Simulation summary

Calculations on tetragonal Ag1 Cd4 Li3 Rh4 Sn4 in P-42m with r2SCAN+rVV10 yield a shear modulus μ of 33 GPa and a Young's modulus E of 89 GPa.

Calculations on orthorhombic Ga1 In1 Ta4 Te4 in Pbam with r²SCAN yield a shear modulus μ of 14 GPa and a Young's modulus E of 35 GPa.

With r²SCAN, we obtain for trigonal Au2 Hf2 N1 in P-3m1 a shear modulus μ of 52 GPa and a Young's modulus E of 142 GPa.

With r²SCAN, we obtain for tetragonal B2 Ru5 Ti3 in P4/mbm a shear modulus μ of 130 GPa and a Young's modulus E of 333 GPa.